Q: What does r2SCAN+rVV10 give for the etch step (*Si)3Si• + CF3I(g) → (*Si)3SiI + CF3(g) (the dangling bond taking I from CF3I) on Si(111):H (1 H per top Si) (computational cell spanning 1.15 nm² in the surface plane) (remark: not checked against measurements)?
A: The energy of adsorption before reaction (negative = favourable) is -0.31 eV, the relative energy of the separated products (separated reactants = 0) is -0.73 eV, the reaction energy before product desorption (relative to isolated reactants) is -0.88 eV and the E_des of the gaseous product is 0.14 eV.